Q: What does r2SCAN meta-GGA give for lithium aluminum disulfide (#122)?
A: The enthalpy of formation is -1.50 eV per atom.

Q: What does SCAN give for Rb$_{3}$RhO$_{4}$ (#139) (remark: doubtful: it includes the strain energy of another functional's geometry)?
A: The enthalpy of formation is -1.20 eV per atom.

Q: What does MACE-MPA-0+D3(BJ) (machine-learned potential) give for K3ClBr2 (P-3m1)?
A: The enthalpy of formation is -2.08 eV per atom.

Task: estimate the BEEF-vdW result for Ni$_{2}$AgAl$_{5}$ (#44).
Answer: enthalpy of formation -0.19 eV per atom

Task: estimate the HSE06 hybrid DFT result for Zr2NiAu (Pmc21).
Answer: enthalpy of formation -0.46 eV per atom

Q: What does DFT (PBEsol) give for LaY$_{2}$RhPd$_{2}$Si$_{3}$ (#38)?
A: The enthalpy of formation is -0.93 eV per atom.

Task: estimate the r2SCAN+rVV10 result for TiNbC2 (P4/mmm).
Answer: enthalpy of formation -0.91 eV per atom

Task: estimate the AM05 result for Bi6Se5 (C2/m) (remark: doubtful: it includes the strain energy of another functional's geometry).
Answer: enthalpy of formation -0.18 eV per atom

Task: estimate the DFT (PBEsol) result for Ni3In2Se2 (R-3m).
Answer: enthalpy of formation -0.35 eV per atom

Task: estimate the RPA@r2SCAN result for RhIn$_{2}$ (#225).
Answer: enthalpy of formation -0.34 eV per atom

Q: What does SCAN+rVV10 give for Li$_{2}$SnGeO$_{4}$ (#8) (remark: doubtful: it includes the strain energy of another functional's geometry)?
A: The enthalpy of formation is -1.95 eV per atom.

Task: estimate the PET-MAD-S 1.6 (machine-learned potential) result for CaGeTe$_{2}$ (#123).
Answer: enthalpy of formation -0.94 eV per atom